Eu$_{3}$S$_{4}$ [I$\bar{4}$3d] by BEEF-vdW => magnetization M 2.7 μ_B/atom